With r2SCAN meta-GGA, we obtain for the SrZnSbF(100) surface in P4/nmm, no. 129 (SrZnSbF termination above SrZnSbF, from the bulk band edges) an EA of 3.21 eV. Calculations on a nickel substitutional on platinum in rubidium chloroplatinate in Fm$\bar{3}$m, no. 225 with r2SCAN+rVV10 with HSE06 band edges (remark: further charges may be stable) yield a photoluminescence linewidth at room temperature for recombination of a valence-band hole with the defect in charge state -1 of 0.45 eV. With HSE06 hybrid DFT, we obtain for the La$_2$Si$_3$O$_9$(10$\bar{1}$0) surface in P6$_3$/m, no. 176 (2 O termination above 2 O and 2 La, from the bulk band edges) an E$_{vac}$ − E$_{VBM}$ of 7.64 eV. With r2SCAN meta-GGA, we obtain for the intermetallic Nb$_4$RhPt$_3$(20$\bar{1}$) surface in C2/m, no. 12 (half a layer of Pt termination above Nb, Pt, Nb and Rh) a surface formation energy of 2.77 J/m^2. With r2SCAN with HSE06 band edges, we obtain for a hydrogen interstitial defect in Al$_2$CS in I$\bar{4}$2d, no. 122 (at the defect's most favorable μ limit) an energy of formation for net charge +1 with the electron chemical potential at the VBM of -0.34 eV and an energy of formation for net charge -1 with the electron chemical potential at the VBM of 3.86 eV. With r2SCAN meta-GGA, we obtain for a magnesium substitutional on hafnium in polar orthorhombic hafnium(IV) oxide in Pca2$_1$, no. 29 a metastable (1−/2−) double acceptor level above the valence band of 0.41 eV. Calculations on chalcopyrite cadmium tin diarsenide in I$\bar{4}$2d, no. 122 with r2SCAN+rVV10 yield a closest Sn–As contact distance of 2.61 angstrom and a closest Cd–As contact distance of 2.64 angstrom. With r2SCAN meta-GGA, we obtain for the Sc$_8$As$_4$Se$_3$(010) surface in C2/m, no. 12 (Sc$_4$As$_2$Se termination above Sc$_4$As$_2$Se$_2$ and, on the other side, Sc$_4$As$_2$Se$_2$ termination above Sc$_4$As$_2$Se) a surface energy averaged over both terminations of 0.67 J/m^2 and a half the trace of the mean surface stress tensor (tensile positive) of 1.6 N/m.